Calculated properties

formula	case	theory	remark	result
H at the (10-11)[1-210] symmetric tilt grain boundary in hcp Ru	interstitial, 1.52 solute atoms per nm²	r2SCAN + Landauer transport	this method missed its lab check on pure metals' clean boundaries	solute contribution to the specific grain boundary resistance 0.013 fΩ m²; area-specific resistance 0.296 fΩ m²; average probability of electron reflection 32.5 %; area-normalized Landauer conductance 1.096 ×10¹⁵ S/m²
single Co adatom on the Al(111) surface	unreacted with the surface	RPBE	the same calculation in r2SCAN+rVV10 missed its lab check	adatom adsorption energy vs. free atom, sign chosen so that positive means bound 3.13 eV
corundum (aluminum oxide)	H–H defect pair (H_{i}–H_{i}), in its lowest form at each charge	DFT (r2SCAN)	not checked against measurements	lowest eigenvalue of the elastic dipole tensor in charge state 0 (positive for lattice expansion) 5.5 eV; intermediate eigenvalue of the elastic dipole tensor in charge state 0 (positive for lattice expansion) 8.4 eV; maximum eigenvalue of the elastic dipole tensor Pij for q = 0 (positive = expansive) 9.2 eV
a-InGaZnO4 (cooling rate 3 K/ps)	O atom (bonded to 2 In and 1 Zn at 1.86 to 2.09 Å), defect-free, quenched sample 1	r2SCAN with semicore states	such values missed their lab check; a learned potential made the glass	¹⁷O quadrupole coupling constant (C_Q) 5.12 MHz